α-cristobalite SiO2(101) surface with 4.9 single silanol groups per nm², intact adsorbed GaMe2(OiPr), surface concentration Γ = 0.61 nm⁻² by r2SCAN on r2SCAN+rVV10 geometries => ΔE_vac relative to the adsorbate-free surface -0.39 eV
NH2/H-terminated Si(100)-(2×1) (one of each per dimer, all NH2 on the same side of the dimer row), reacted SF6 (split into F4S (with no bond to the surface) and 2 × F (on Si)), surface concentration Γ = 0.85 nm⁻² by r2SCAN on r2SCAN+rVV10 geometries (remark: other products may be lower) => ΔE_vac relative to the adsorbate-free surface 0.59 eV
hydroxylated monoclinic HfO2(001), with 7.6 bridging OH per nm², intact adsorbed Hf(NMe2)4, coverage 0.95 per nm² by r2SCAN on r2SCAN+rVV10 geometries (remark: at best metastable, as a reacted form is lower) => ΔE_vac relative to the adsorbate-free surface -0.58 eV
bare monoclinic ZrO2(-111), intact adsorbed BCl3, coverage 0.75 per nm² by r2SCAN on r2SCAN+rVV10 geometries => ΔE_vac relative to the adsorbate-free surface 0.71 eV
AlN(10-10) with one NH2 on each surface Al atom and one H on each surface N atom, intact adsorbed BCl3, surface concentration Γ = 1.08 nm⁻² by r2SCAN on r2SCAN+rVV10 geometries => ΔE_vac relative to the adsorbate-free surface 1.53 eV
hydroxylated α-Al2O3(0001), with 5.1 terminal OH and 5.1 bridging OH per nm², reacted aniline (turned into C6H8N (with H from the slab, with no bond to the surface)), coverage 0.73 per nm² by r2SCAN on r2SCAN+rVV10 geometries (remark: other products may be lower) => ΔE_vac relative to the adsorbate-free surface -1.36 eV
clean wurtzite ZnO(10-10), reacted HBr (split into Br (on Zn) and H (on O)), surface concentration Γ = 0.75 nm⁻² by r2SCAN on r2SCAN+rVV10 geometries (remark: other products may be lower) => ΔE_vac relative to the adsorbate-free surface 0.10 eV
TiO2(110) (rutile, clean surface), reacted hexafluoroacetylacetone (enol) (split into C5HF6O2 (on Ti) and H (on O)), surface concentration Γ = 0.87 nm⁻² by r2SCAN on r2SCAN+rVV10 geometries (remark: other products may be lower) => ΔE_vac relative to the adsorbate-free surface -0.33 eV
clean β-Si3N4(0001) surface, reacted HCOOH (split into OH (on Si) and CHO (on N and Si)), surface concentration Γ = 0.67 nm⁻² by r2SCAN on r2SCAN+rVV10 geometries (remark: the surface is metastable, as it has a lower form; other products may be lower) => ΔE_vac relative to the adsorbate-free surface -0.15 eV